We ran HSE06 on Ge8SnSe7 in P1 (far pair) and found that its calculated ε(lowest unoccupied) − ε(highest occupied) is 0.000 eV.
When a (11-20)-oriented surface of MgBe<sub>2</sub>P<sub>2</sub> in P-3m1, no. 164 (d<sub>slab</sub> = 7.3 Å) is calculated with r²SCAN, the ionization potential is 5.16 eV.
When AgIrAu<sub>10</sub> in P-1, no. 2 is calculated with r²SCAN, the formation energy from the elements is 0.09 eV atom⁻¹.
When Cl<sub>S</sub> (site 3 of 3) in Ba<sub>6</sub>PtS<sub>5</sub> in C2/m, no. 12 (sublattice concentration 1/15) is calculated with r²SCAN+rVV10 (remark: doubtful: the moment doesn't fit the electron count, so bands are partly filled on this k-mesh), the net magnetic moment of the simulation cell (spin only) is 0.623 μ_B and the maximum spin magnetic moment on a single atom is 0.014 μ_B.
We ran r²SCAN+SOC on Ag substituting for Ti in TiCoSi in P-62m (1 in 9) (remark: doubtful: it includes the strain energy of another functional's geometry) and found that its substitution energy E<sub>sub</sub> is 2.87 eV.
We ran Stillinger-Weber (force field) on a (100)-oriented surface of CdHgZnS<sub>3</sub> in P2<sub>1</sub>, no. 4 (d<sub>slab</sub> = 18.1 Å) and found that its surface energy σ is 0.82 J/m2.
When I<sub>Cl</sub> in a sheet of ScOCl (sublattice concentration 1/8) is calculated with HSE06, the unit-cell edge length a is 3.490 Å, the b-axis lattice constant is 3.951 Å, the thickness between the outermost atoms is 5.946 Å, the average distance from the dopant site to its 2 nearest neighbors is 2.878 Å and the relative change in area per atom is 0.669 %.
When a (11-20)-oriented surface of FeCo<sub>2</sub>Ni<sub>2</sub> in R3m, no. 160 (d<sub>slab</sub> = 7.4 Å) is calculated with r²SCAN, the near-Fermi-level density of states (DOS, window half-width ≈ 0.2 eV) is 0.826 states/eV per atom, the spin polarization ratio near the Fermi energy is -65.41 % and the maximum spin magnetic moment on a single atom is 3.257 μ_B.
When a (110)-oriented slab of Ti<sub>4</sub>MnIr (thickness ~8 Å, Co replacing the outermost Ir atoms) is calculated with PBEsol, the calculated energy band gap is 0.00 eV.
When a (110)-oriented surface of MoMnFeAl in F-43m, no. 216 (d<sub>slab</sub> = 6.1 Å) is calculated with PBEsol, the electron work function is 4.87 eV.
When a (010)-oriented slab of MgSiPAs (thickness ≈ 8 Å, indexed as {110} in the underlying tetragonal cell) is calculated with HSE12, the ionization potential is 5.85 eV.
When NbMo2S2Se4 in Cm is calculated with r²SCAN+D3(BJ), the volume per atom is 20.0 Å³ per atom.